Computed values

When B1 ZrN (uniaxial [110] strain of +2%) is calculated with DFT (PBE), the electronic density of states near the Fermi level (within about 0.2 eV) is 0.327 states/eV per atom and the ⟨v_F⟩ is 10.15 10⁵ m/s.
When LaNiBN (space group P4/nmm) (+3% biaxial strain in the (100) plane, other dimensions held) is calculated with DFT (PBE), the electronic density of states near the Fermi level (within about 0.2 eV) is 0.478 states/eV per atom, the E_strain is 21.23 meV atom⁻¹ and the mean in-plane stress σ_∥ (positive = tensile) is 8.508 GPa.